First-principles data

Task: estimate the B2GP-PLYP-D3(BJ)//ωB97X-D3(BJ) result for the gas-phase dissociative ionization e⁻ + Si(NMe2)2(OH) → Si(NMe2)(OH) + NMe2⁺ + 2 e⁻ (remark: not checked against measurements; a ground state's spin is unsure; the ion is taken intact, though it has a lower isomer).
Answer: 0 K thermochemical threshold energy 10.69 eV

Task: estimate the PBE0-D3(BJ) on r2SCAN+rVV10 geometries result for the reaction Si-O + HCl → Si-Cl + H-O of one molecule with one Si-O bond in Si22C22O33H66 model of organosilicate glass (SiCOH) with a methyl-to-silicon ratio of 1 (lowest found in a search over such bonds) (remark: barely checked against measurements; the glass is a bond-switching model; probably about 0.2 eV too low, to judge by coupled cluster on molecules).
Answer: energy of the transition state with respect to the separated reactants (free molecule and glass) 0.81 eV

Q: What does optB88-vdW//rev-vdW-DF2 give for CH2C(CH2)OH(ads) on Ir(111) (remark: the same calculation in rev-vdW-DF2 missed its lab check)?
A: The formation energy relative to CH4(g), H2O(g) and H2(g) is 2.04 eV.

Task: estimate the ωB97M-V//PBE0-D3(BJ) result for the gas-phase reaction TiH(OMe)3 → Ti(OMe)3 + H (remark: not checked against measurements).
Answer: bond dissociation enthalpy at 298 K 244.3 kJ/mol, G(products) − G(reactants) at 298 K and 1 bar 200 kJ/mol, G(products) − G(reactants) at 500 K and 1 bar 169 kJ/mol and G(products) − G(reactants) at 700 K and 1 bar 138 kJ/mol